Formula & Case & Method & Remark & Result \\
\hline
amorphous In-Ga-Zn oxide (In:Ga:Zn = 3:1:1) & Zn atom (bonded to 4 O; 2.71 Å from the defect) at interstitial H (charge -1; as H on metal; nearest metals Ga at 1.7 Å, In at 1.8 Å, Zn at 2.7 Å, In at 3.2 Å and In at 3.3 Å) & r2SCAN & such values missed their lab check; a learned potential made the glass; usually not the lowest form at this charge; the sign means little, as η is near 1 & ⁶⁷Zn NQCC (C_Q) 17.3 MHz; η$_Q$ 0.93 \\
In-Ga-Zn oxide (amorphous, 5:1:6 metal atomic ratio) & Zn atom (bonded to 4 O; 2.40 Å from the defect) at interstitial H (charge -1; as a hydroxyl; nearest metals Zn at 2.4 Å, In at 2.6 Å, In at 2.8 Å, In at 2.9 Å and In at 3.1 Å) & r2SCAN & such values missed their lab check; a learned potential made the glass; metals trap two of the electrons, and in HSE06 such forms are almost never as stable as charge +1; includes a lasting rearrangement of the glass & ⁶⁷Zn NQCC (C_Q) -19.1 MHz; η$_Q$ 0.18 \\
amorphous InGaZnO4 & Zn atom (bonded to 5 O; to 6 O without the defect; 2.35 Å from the defect) at an O vacancy (charge +2; the missing O was bonded to 1 In, 2 Ga and 1 Zn; nearest metals In at 2.3 Å, Zn at 2.3 Å, Ga at 2.4 Å, Ga at 2.7 Å and Ga at 2.9 Å) & LAK on r²SCAN geometries & such values missed their lab check; a learned potential made the glass; includes a lasting rearrangement of the glass & ⁶⁷Zn NQCC (C_Q) 16.2 MHz \\
In-Ga-Zn oxide (amorphous, 4:2:3 metal atomic ratio) & Zn atom (bonded to 4 O at 1.95 to 2.04 Å), pristine, quenched model 5 & LAK on r²SCAN geometries & such values missed their lab check; a learned potential made the glass & ⁶⁷Zn NQCC (C_Q) 16.5 MHz \\
amorphous In-Ga-Zn oxide (In:Ga:Zn = 1:1:4) & Zn atom (bonded to 3 O and 2 H; to 4 O without the defect; 1.76 Å from the defect) at an O vacancy holding two H (charge 0; as two H on metals; the missing O was bonded to 4 Zn; nearest metals Zn at 1.9 Å, Zn at 2.0 Å, Zn at 2.1 Å, Zn at 2.1 Å and Zn at 3.7 Å) & HSE06 on r²SCAN geometries & such values missed their lab check; a learned potential made the glass; includes a lasting rearrangement of the glass & ⁶⁷Zn NQCC (C_Q) 10.9 MHz \\
amorphous oxide of In and Zn in the atomic ratio 1:5 & Zn atom (bonded to 4 O at 1.91 to 2.07 Å), pristine, quenched model 2 & r²SCAN with semicore states & such values missed their lab check; a learned potential made the glass & ⁶⁷Zn NQCC (C_Q) 25.5 MHz \\
In-Ga-Zn oxide (amorphous, 1:3:6 metal atomic ratio) & Zn atom (bonded to 6 O at 2.00 to 2.48 Å), pristine, quenched model 4 & r2SCAN & such values missed their lab check; a learned potential made the glass & ⁶⁷Zn NQCC (C_Q) -16.9 MHz; η$_Q$ 0.57 \\
In-Ga-Zn oxide (amorphous, 2:1:2 metal atomic ratio) & Zn atom (bonded to 4 O; 2.77 Å from the defect) at interstitial H (charge -1; as a hydroxyl; nearest metals Zn at 2.3 Å, Ga at 2.5 Å, Ga at 2.5 Å, Zn at 2.6 Å and Zn at 2.8 Å) & r2SCAN & such values missed their lab check; a learned potential made the glass; metals trap two of the electrons, and in HSE06 such forms are almost never as stable as charge +1 & ⁶⁷Zn NQCC (C_Q) 29.6 MHz; η$_Q$ 0.43 \\
amorphous Ga-Zn oxide (Ga:Zn = 1:5) & Zn atom (bonded to 4 O; 3.62 Å from the defect) at interstitial H (charge -1; as H on metal; nearest metals Zn at 1.6 Å, Zn at 1.8 Å, Zn at 2.6 Å, Ga at 2.9 Å and Zn at 3.2 Å) & HSE06 on r²SCAN geometries & such values missed their lab check; a learned potential made the glass; usually not the lowest form at this charge; the sign means little, as η is near 1 & ⁶⁷Zn NQCC (C_Q) -25.0 MHz \\
amorphous oxide of In and Zn in the atomic ratio 1:3 & Zn atom (bonded to 3 O; to 4 O without the defect; 2.89 Å from the defect) at an O vacancy holding one H (charge -1; as H on metal; the missing O was bonded to 1 In and 3 Zn; nearest metals Zn at 1.5 Å, Zn at 1.7 Å, Zn at 1.8 Å, Zn at 2.6 Å and Zn at 2.9 Å) & HSE06 on r²SCAN geometries & such values missed their lab check; a learned potential made the glass; metals trap two of the electrons, and in HSE06 such forms are almost never as stable as charge +1 & ⁶⁷Zn NQCC (C_Q) 46.4 MHz \\
amorphous oxide of In and Zn in the atomic ratio 1:1 & Zn atom (bonded to 3 O; to 4 O without the defect; 2.52 Å from the defect) at interstitial H (charge -1; as a hydroxyl; nearest metals Zn at 2.5 Å, Zn at 2.5 Å, Zn at 2.6 Å, In at 2.6 Å and In at 2.6 Å) & r2SCAN & such values missed their lab check; a learned potential made the glass; metals trap two of the electrons, and in HSE06 such forms are almost never as stable as charge +1 & ⁶⁷Zn NQCC (C_Q) 46.3 MHz; η$_Q$ 0.62 \\
amorphous oxide of Ga and Zn in the atomic ratio 5:1 & Zn atom (bonded to 4 O; 2.60 Å from the defect) at an O vacancy holding two H (charge +2; as one H on metal and a hydroxyl; the missing O was bonded to 3 Ga; nearest metals Ga at 1.8 Å, Ga at 1.9 Å, Ga at 2.2 Å, Ga at 3.4 Å and Ga at 3.7 Å) & r2SCAN & such values missed their lab check; a learned potential made the glass & ⁶⁷Zn NQCC (C_Q) -25.1 MHz; η$_Q$ 0.58 \\